| Crystal | Space group | System | Functional | Surface energy σ [J/m^2] |
|---|---|---|---|---|
| Ho3GaS6 | Cmc21 | (110) surface, ending in S over Ho, S and S | r2SCAN meta-GGA | 0.7 |
| orthorhombic Al$_2$CoGa | Cmcm | (010) slab, Ga termination above 2 Al | r2SCAN meta-GGA | 1.3 |
| dolerophanite (copper oxysulfate) | - | (10$\bar{1}$) slab, O termination above O and Cu | r2SCAN meta-GGA | 0.3 |
| Ge8Se7S | P-1 | (-112) surface, ending in Se3S over 4 Se | r²SCAN+rVV10 | 0.4 |
| tetragonal Mo$_3$Si$_4$ | I4/mmm | (101) slab, Si termination above Mo, Si, Mo, Si and Mo | r2SCAN meta-GGA | 2.6 |
| orthorhombic trinickel boride | Pnma | (100) slab, Ni termination above B | r2SCAN meta-GGA | 2.8 |
| rhombohedral Hf$_2$MgRh$_4$Zn | R$\bar{3}$m | (01$\bar{1}$8) slab, Hf2MgRh4Zn termination above Hf2MgRh4Zn | r2SCAN meta-GGA | 2.0 |
| cubic cobalt antimony sulfide | P2$_1$3 | (210) slab, Co termination above Sb$_2$S$_2$ | r2SCAN meta-GGA | 1.0 |
| orthorhombic BaCuS$_3$Y | Cmcm | (011) slab, Cu termination above S | r2SCAN meta-GGA | 0.6 |
| rhombohedral GdNi$_3$ | R$\bar{3}$m | (01$\bar{1}$2) slab, 3 Ni termination above Gd | r2SCAN meta-GGA | 1.8 |
| monoclinic AlI$_4$Tl | P2$_1$/c | (001) slab, I termination above I and TlAl | r²SCAN+rVV10 | 0.2 |
| monoclinic Al$_2$Ca$_6$O | C2/m | (001) slab, Ca termination above Al | r2SCAN meta-GGA | 0.7 |
| monoclinic CsLaO$_{12}$P$_4$ | P2$_1$ | (10$\bar{2}$) slab, a half-occupied layer of O termination above O | r2SCAN meta-GGA | 0.4 |
| cubic Laves phase Ir$_2$La | - | (100) slab, a half-occupied layer of La termination above 2 Ir | r2SCAN meta-GGA | 1.8 |
| C7H3AgN2O6 | P21/c | (011) surface, ending in O (out of CO2) over O (out of C3O2), N, O, CH, H, CON, C, H, C3O (out of C3O2), CO (out of CO2) and CNH | r²SCAN+rVV10 | 0.2 |
| monoclinic BaCaCrF$_7$ | P2/c | (111) slab, F (out of 3 F) termination above 4 F, 2 F (out of 3 F) and CrF | r²SCAN+U | 0.5 |
| Rb2Ni(H2P2O7)2·2H2O | P-1 | (100) surface, ending in O over H | r²SCAN+U | 0.3 |
| cubic ordered In$_{0.25}$Al$_{0.75}$P | P$\bar{4}$3m | (100) slab, a half-occupied layer of InAl termination above 2 P | r2SCAN meta-GGA | 1.3 |
| orthorhombic CaFe$_3$O$_5$ | Cmcm | (130) slab, CaO termination above 2 O | r²SCAN+U | 0.9 |
| orthorhombic Cu$_2$O$_5$Y$_2$ | Pnma | (001) slab, CuO$_2$ termination above Y$_2$CuO$_3$ | r2SCAN meta-GGA | 1.0 |
| orthorhombic B$_2$C$_2$Mg | Pnnm | (011) slab, C termination above B | r2SCAN meta-GGA | 2.3 |
| triclinic CuSeO$_4$·5H$_2$O | P$\bar{1}$ | (01$\bar{1}$) slab, H (out of SeH) termination above OH (out of O$_2$H), O (out of OH), H, H (out of OH), O (out of O$_2$H), OH, Se (out of SeH) and H | r²SCAN+rVV10 | 0.3 |
| orthorhombic AlNO$_2$Zn$_2$ | Cmc2$_1$ | (010) slab, AlN termination above Zn$_2$O$_2$ | r2SCAN meta-GGA | 1.5 |
| tetragonal Cd$_2$Hg$_2$Te$_5$Zn | I$\bar{4}$m2 | (100) slab, Cd2Hg2Te5Zn termination above Cd2Hg2Te5Zn | r²SCAN+rVV10 | 0.3 |